Compound	System	Theory	Remark	Result
Ag_Rh in RhAl(110) (Al/Rh-terminated, site depth 2.3 Å)	-	BEEF-vdW on rescaled rev-vdW-DF2 geometries	the same calculation in rev-vdW-DF2 missed its lab check on pure metals	substitution energy (Ag taken from solid Ag, Rh returned to solid Rh) 2.16 eV; segregation energy (from the like site 4.3 Å deep, negative if this site is favored) -0.48 eV
one C atom filling a monovacancy 0.3 Å beneath the Ru(10-11) surface	C displaced from the lattice site after relaxation	RPBE on rescaled rev-vdW-DF2 geometries	the same calculation in rev-vdW-DF2 missed its lab check on pure metals	substitution energy (C taken from gaseous CH4 minus 2 H2, Ru returned to solid Ru) 2.54 eV; segregation energy (from the like site 4.4 Å deep, negative if this site is favored) -2.11 eV
single W-for-Nb substitution 3.3 Å under the terminating Si plane of NbSi2(10-12)	-	r2SCAN+rVV10 on rescaled rev-vdW-DF2 geometries	the same calculation in rev-vdW-DF2 missed its lab check on pure metals	substitution energy (W taken from solid W, Nb returned to solid Nb) 0.78 eV; segregation energy (from the like site 4.1 Å deep, negative if this site is favored) -0.02 eV
O in place of one Ni atom 3.3 Å below the Ni/Si-terminated NiSi(010) surface	axes b < a < c, O relaxes off the site	rev-vdW-DF2	this method missed its lab check on pure metals	substitution energy (O taken from gaseous H2O minus H2, Ni returned to ferromagnetic solid Ni) 2.00 eV; segregation energy (from the like site 5.0 Å deep, negative if this site is favored) -0.17 eV
one Si atom filling a monovacancy 3.8 Å beneath the Ir(100) surface	-	rev-vdW-DF2	this method missed its lab check on pure metals; the real surface reconstructs, unlike this one	substitution energy (Si taken from solid Si, Ir returned to solid Ir) -0.13 eV
CuAl2(001) (θ phase, Al termination) with Sn on one top-plane Al site	-	r2SCAN+rVV10 on rescaled rev-vdW-DF2 geometries	the same calculation in rev-vdW-DF2 missed its lab check on pure metals	substitution energy (Sn taken from solid α-Sn, Al returned to solid Al) -0.10 eV; segregation energy (from the like site 4.7 Å deep, negative if this site is favored) -1.00 eV
Si-terminated hexagonal MoSi2(10-11) with one Mo atom 1.2 Å below the surface replaced by W	-	BEEF-vdW on rescaled rev-vdW-DF2 geometries	the same calculation in rev-vdW-DF2 missed its lab check on pure metals	substitution energy (W taken from solid W, Mo returned to solid Mo) 0.49 eV; segregation energy (from the like site 4.6 Å deep, negative if this site is favored) -0.02 eV
As in place of one Ti atom 2.2 Å below the TiN(100) surface	-	rev-vdW-DF2	this method missed its lab check on pure metals	substitution energy (As taken from gaseous AsH3 minus 3/2 H2, Ti returned to solid Ti) 6.05 eV; segregation energy (from the like site 4.2 Å deep, negative if this site is favored) 0.06 eV
P in place of one Si atom 6.1 Å below the Si-terminated CoSi2(111) surface	-	rev-vdW-DF2	this method missed its lab check on pure metals; the thin clean slab is slightly more stable with its upper planes slid	substitution energy (P taken from gaseous PH3 minus 3/2 H2, Si returned to solid Si) -0.23 eV
MnP-type RhSi(011) slab in which one Rh atom 0.5 Å below the Si-terminated surface is replaced by Ti	c > a > b cell setting	r2SCAN+rVV10 on rescaled rev-vdW-DF2 geometries	the same calculation in rev-vdW-DF2 missed its lab check on pure metals	substitution energy (Ti taken from solid Ti, Rh returned to solid Rh) 1.01 eV; segregation energy (from the like site 3.3 Å deep, negative if this site is favored) 0.13 eV
substitutional Pt on one Si site 4.2 Å below the Si-terminated TaSi2(10-12) surface	-	RPBE on rescaled rev-vdW-DF2 geometries	the same calculation in rev-vdW-DF2 missed its lab check on pure metals	substitution energy (Pt taken from solid Pt, Si returned to solid Si) 0.87 eV
single O-for-Mo substitution 0.6 Å under the terminating Si plane of Mo3Si(110)	O displaced from the lattice site after relaxation	rev-vdW-DF2	this method missed its lab check on pure metals; metastable, as the impurity lies lower away from the site	substitution energy (O taken from gaseous H2O minus H2, Mo returned to solid Mo) 1.79 eV; segregation energy (from the like site 4.1 Å deep, negative if this site is favored) -0.92 eV
one Zn atom filling a monovacancy 4.3 Å beneath the Rh(111) surface	-	r2SCAN+rVV10 on rescaled rev-vdW-DF2 geometries	the same calculation in rev-vdW-DF2 missed its lab check on pure metals; the slab may have a lower magnetic state	substitution energy (Zn taken from solid Zn, Rh returned to solid Rh) -0.33 eV
one Ge atom filling a monovacancy 4.6 Å beneath the W(100) surface	-	r2SCAN+rVV10 on rescaled rev-vdW-DF2 geometries	the same calculation in rev-vdW-DF2 missed its lab check on pure metals	substitution energy (Ge taken from solid Ge, W returned to solid W) 1.53 eV
F_Si defect 5.1 Å beneath the Si/Ti-terminated (0001) surface of Ti5Si3	F displaced from the lattice site after relaxation	rev-vdW-DF2	this method missed its lab check on pure metals; run without spin, though it may be magnetic	substitution energy (F taken from gaseous HF minus ½ H2, Si returned to solid Si) 2.25 eV
single Ru-for-Ti substitution 4.0 Å under the terminating Al plane of Al3Ti(110)	-	r2SCAN+rVV10 on rescaled rev-vdW-DF2 geometries	the same calculation in rev-vdW-DF2 missed its lab check on pure metals	substitution energy (Ru taken from solid Ru, Ti returned to solid Ti) -0.19 eV
Ti_Si in CoSi(100) (Co/Si-terminated, site depth 4.4 Å)	-	RPBE on rescaled rev-vdW-DF2 geometries	the same calculation in rev-vdW-DF2 missed its lab check on pure metals; the clean slab may be magnetic	substitution energy (Ti taken from solid Ti, Si returned to solid Si) 0.21 eV
substitutional Si on the Ta site in amorphous Ta75Si25	unweighted average over sites	PBEsol on r2SCAN geometries	not checked against measurements; a learned potential made the glass	substitution energy (against bulk Si and bulk Ta) -0.27 eV
Sn on Ti's site in amorphous TiSi	mean over sites	r2SCAN	not checked against measurements; a learned potential made the glass	substitution energy (against bulk Sn and bulk Ti) 1.98 eV
Si-terminated (021) surface of C49-TiSi2 containing one F-on-Ti point defect at a depth of 4.2 Å	axes a < c < b, F relaxes off the site	RPBE on rescaled rev-vdW-DF2 geometries	the same calculation in rev-vdW-DF2 missed its lab check on pure metals; the real surface would probably be partly covered by its own adatoms	substitution energy (F taken from gaseous HF minus ½ H2, Ti returned to solid Ti) 4.83 eV; segregation energy (from the like site 4.5 Å deep, negative if this site is favored) 0.50 eV
substitutional Cl on one Al site 5.7 Å below the Al-terminated NiAl(100) surface	-	RPBE on rescaled rev-vdW-DF2 geometries	the same calculation in rev-vdW-DF2 missed its lab check on pure metals; the clean slab may be magnetic	substitution energy (Cl taken from gaseous HCl minus ½ H2, Al returned to solid Al) 4.97 eV
Co in place of one Al atom in the top plane of the Al(111) surface	-	BEEF-vdW on rescaled rev-vdW-DF2 geometries	the same calculation in rev-vdW-DF2 missed its lab check on pure metals; a lower magnetic state may have been missed	substitution energy (Co taken from ferromagnetic solid Co, Al returned to solid Al) -0.35 eV
one Ti atom in Cu(111) (substitutional site, top surface layer)	-	BEEF-vdW on rescaled rev-vdW-DF2 geometries	the same calculation in rev-vdW-DF2 missed its lab check on pure metals	substitution energy (Ti taken from solid Ti, Cu returned to solid Cu) 0.58 eV; segregation energy (from the like site 4.1 Å deep, negative if this site is favored) 0.36 eV
W in place of one Al atom in the top plane of the Al/Ir-terminated IrAl(110) surface	-	BEEF-vdW on rescaled rev-vdW-DF2 geometries	the same calculation in rev-vdW-DF2 missed its lab check on pure metals	substitution energy (W taken from solid W, Al returned to solid Al) 2.44 eV; segregation energy (from the like site 4.4 Å deep, negative if this site is favored) -0.85 eV
Ga in place of one Ru atom 4.3 Å below the Al-terminated RuAl(100) surface	-	RPBE on rescaled rev-vdW-DF2 geometries	the same calculation in rev-vdW-DF2 missed its lab check on pure metals	substitution energy (Ga taken from gaseous GaH3 minus 3/2 H2, Ru returned to solid Ru) -0.69 eV
Si_Al defect 4.9 Å beneath the Al/Sc-terminated (111) surface of Al3Sc	-	BEEF-vdW on rescaled rev-vdW-DF2 geometries	the same calculation in rev-vdW-DF2 missed its lab check on pure metals	substitution energy (Si taken from solid Si, Al returned to solid Al) 0.16 eV
Pt in place of one Nb atom 2.2 Å below the Nb(110) surface	-	BEEF-vdW on rescaled rev-vdW-DF2 geometries	the same calculation in rev-vdW-DF2 missed its lab check on pure metals	substitution energy (Pt taken from solid Pt, Nb returned to solid Nb) -1.19 eV; segregation energy (from the like site 4.6 Å deep, negative if this site is favored) 0.58 eV
Sb in place of one Si atom in the top plane of the Si-terminated tetragonal WSi2(112) surface	-	RPBE on rescaled rev-vdW-DF2 geometries	the same calculation in rev-vdW-DF2 missed its lab check on pure metals	substitution energy (Sb taken from gaseous SbH3 minus 3/2 H2, Si returned to solid Si) -1.74 eV; segregation energy (from the like site 4.4 Å deep, negative if this site is favored) -2.83 eV
Rh on Ru's site in amorphous Ru50Ti50	mean over sites	RPBE on r2SCAN geometries	not checked against measurements; a learned potential made the glass	substitution energy (against bulk Rh and bulk Ru) -0.47 eV
one B atom filling a monovacancy 2.1 Å beneath the Mo(110) surface	-	r2SCAN+rVV10 on rescaled rev-vdW-DF2 geometries	the same calculation in rev-vdW-DF2 missed its lab check on pure metals	substitution energy (B taken from gaseous BH3 minus 3/2 H2, Mo returned to solid Mo) 0.94 eV; segregation energy (from the like site 4.4 Å deep, negative if this site is favored) -0.10 eV
single Cl-for-Zr substitution 4.6 Å under the terminating Si plane of ZrSi2(021)	axes c < a < b, Cl relaxes off the site	rev-vdW-DF2	this method missed its lab check on pure metals	substitution energy (Cl taken from gaseous HCl minus ½ H2, Zr returned to solid Zr) 5.21 eV
O_Si defect 5.0 Å beneath the Si/Ti-terminated (210) surface of TiSi	axes b < c < a	r2SCAN+rVV10 on rescaled rev-vdW-DF2 geometries	the same calculation in rev-vdW-DF2 missed its lab check on pure metals	substitution energy (O taken from gaseous H2O minus H2, Si returned to solid Si) 0.59 eV